* CrNi2Rh [P4/mmm]: r²SCAN+rVV10 (remark: doubtful) density of states N(E) averaged over approximately E_F ± 0.4 eV 1.084 states/eV per atom, spin polarization ratio near the Fermi energy 68.34 %, maximum spin magnetic moment on a single atom 2.843 Bohr magnetons
* SrNi5P2 [Immm]: optPBE-vdW (remark: doubtful: it includes the strain energy of another functional's geometry) formation energy per atom -0.54 eV atom⁻¹
* Mg2ZrIr3 [Cmmm]: r²SCAN+SOC formation energy per atom -0.67 eV atom⁻¹
* CrSCl [Pmmn]: rVV10 magnetization M 1.00 μ_B/atom
* HfTi2SiO8 [Cmm2], neutral oxygen vacancy (VO) (next to 1 Hf and 2 Ti), supercell of 48 atoms: HISS (remark: doubtful) theoretical largest energy gap near the Fermi level 2.568 eV
* Ag2In [Pnma], (100) surface, 11.9 Å film: HISS (remark: doubtful) density of states N(E) averaged over approximately E_F ± 0.2 eV 0.307 states/eV per atom
* ordered In0.5Al0.5N [Pm], substitutional phosphorus on the nitrogen site (PN) (site 3 of 8), 1 out of 16: MGGAC theoretical largest energy gap near the Fermi level 1.725 eV, theoretical HOMO-LUMO gap 1.725 eV; vs experimental value: In0.5Al0.5N (alloy, wurtzite, P63mc): optical gap 2.56 eV (film, sputtered on sapphire, degenerate n-type 10^20-10^21 cm-3, Burstein-Moss shifted)
* ordered InP0.5Sb0.5 [P1], neutral phosphorus-on-antimony antisite defect (PSb) (site 2 of 2), relative to the pure elements, supercell of 36 atoms: HSE06 (remark: doubtful: it includes the strain energy of another functional's geometry) ΔE_f -0.02 eV